Simulation summary

crystal  symmetry  system  functional  remark  result
iridium germanide (Ir$_{2}$Ge$_{3}$)  #15  -  mBEEF  -  DOS near E$_{F}$ (about ±0.2 eV) 0.234 states/eV per atom
ordered Mg$_{0.5}$Zn$_{0.5}$S$_{0.5}$Se$_{0.5}$  #10  -  GGA-PBEsol  -  DOS near E$_{F}$ (about ±0.2 eV) 0.176 states/eV per atom
Mo$_{5}$Al$_{2}$ intermetallic  #166  -  r²SCAN  -  DOS near E$_{F}$ (about ±0.2 eV) 0.600 states/eV per atom
lithium gadolinium antimonide (Li$_{3}$GdSb$_{2}$)  #164  -  HSE  -  DOS near E$_{F}$ (about ±0.2 eV) 0.022 states/eV per atom; spin polarization near the Fermi level 89.58 %; maximum spin magnetic moment on a single atom 6.905 μB
RbTlRuF6  F-43m  on the lattice of KTlRuF6  r²SCAN  doubtful: the average over energy may be far from the value at the Fermi level itself, and can even change the other way  DOS near E$_{F}$ (about ±0.2 eV) 0.883 states/eV per atom
lanthanum ruthenium germanide (La$_{3}$Ru$_{2}$Ge$_{3}$)  #12  under biaxial strain of +2% in the (010) plane, other dimensions fixed  r²SCAN+D3(BJ)  -  DOS near E$_{F}$ (about ±0.2 eV) 0.455 states/eV per atom; energy difference ΔE with respect to the unstrained lattice 8.367 meV/atom; mean in-plane stress (negative in compression) 2.720 GPa
CoCu intermetallic  #221  -  SCAN  -  DOS near E$_{F}$ (about ±0.2 eV) 0.841 states/eV per atom; Fermi velocity averaged over the Fermi surface 3.785 10⁵ m/s; spin polarization near the Fermi level -65.31 %; maximum spin magnetic moment on a single atom 1.814 μB
Ti$_{4}$InC$_{2}$O  #187  -  r²SCAN  -  DOS near E$_{F}$ (about ±0.2 eV) 0.362 states/eV per atom; shear modulus (VRH average) 125.6 GPa; Young's modulus (Voigt–Reuss–Hill average) 304.0 GPa; single-crystal elastic constant C11 372.9 GPa; single-crystal elastic constant C12 86.27 GPa; single-crystal elastic constant C13 79.32 GPa
D019 WIr$_{3}$  -  [11$\bar{2}$0]–[1$\bar{1}$00] shear strain: +2.25%  DFT-LDA  -  DOS near E$_{F}$ (about ±0.2 eV) 0.545 states/eV per atom
PdCoIn4  P4/mmm  -  WC  -  DOS near E$_{F}$ (about ±0.2 eV) 0.637 states/eV per atom
IrCuAl$_{2}$ intermetallic  #67  [010] axis strained uniaxially by -2.4%  DFT-LDA  -  DOS near E$_{F}$ (about ±0.2 eV) 0.089 states/eV per atom
Co$_{2}$NiIn intermetallic  #123  -  HSE  -  DOS near E$_{F}$ (about ±0.2 eV) 0.333 states/eV per atom; spin polarization near the Fermi level -16.33 %; maximum spin magnetic moment on a single atom 2.239 μB
Bi  Pnma  at 4 GPa  GGA-PBEsol  doubtful  DOS near E$_{F}$ (about ±0.2 eV) 0.392 states/eV per atom
strontium cobalt palladium germanide (Sr$_{2}$CoPd$_{3}$Ge$_{4}$)  #115  -  PBEsol+SOC  -  DOS near E$_{F}$ (about ±0.2 eV) 0.535 states/eV per atom; maximum spin magnetic moment on a single atom 0.847 μB; magnitude of the largest atomic orbital magnetic moment 0.062 μB
zirconium tungsten titanium carbide (Zr$_{2}$WTi$_{2}$C$_{5}$)  #160  -  revTPSS  -  DOS near E$_{F}$ (about ±0.2 eV) 0.256 states/eV per atom
Lu$_{4}$Pd$_{5}$In intermetallic  #123  -  BLYP  -  DOS near E$_{F}$ (about ±0.2 eV) 0.551 states/eV per atom